Computed values

Compound; Symmetry; Theory; Remark; Magnetization M [μ_B/atom]; experiment
MnPS₃; C2/m, monoclinic; HSE06+D3; "D3 may have made this false; in its own antiferromagnetic order"; 0.00; -
Eu3In2P4; Pnnm; PBE; -; 2.32; -
brunogeierite (Fe₂GeO₄); -; r2SCAN; -; 1.14; -
Ni2HfGa; Fm-3m; PBE0; -; 0.05; -
orthoferrite SmFeO₃; -; PBE+D3; "in its own antiferromagnetic order; 4f moments left out"; 0.00; saturation moment per atom 0.0082 μB (orthoferrite, in a saturating field, weak ferromagnetic moment of canted antiferromagnet)
La3S4; I-43d; r2SCAN+D3; -; 0.00; -
MnB4; P21/c; r2SCAN0; in its own antiferromagnetic order; 0.00; -
YNi₂B₂C; I4/mmm, tetragonal; revPBE+D3; -; 0.00; -
γ-tungsten oxide (W₁₈O₄₉); -; PBE; -; 0.00; -
D022 VNi₃; I4/mmm, tetragonal; BLYP; -; 0.00; -
C15b ZrNi₅; -; vdW-DF-cx; -; 0.00; -
hcp Y; P6₃/mmc, hexagonal; PBE; -; 0.00; -
OsO₂; P4₂/mnm, tetragonal; r2SCAN+D3; -; 0.00; -
Heusler Rh2MnGe; Fm-3m; RPBE; in its own antiferromagnetic order; 0.00; saturation moment per atom 1.07 μB (L2_1)
LaTi2Al20; Fd-3m; optB88-vdW; -; 0.00; -
GaNb4S8; F-43m; PBE0; -; 0.00; -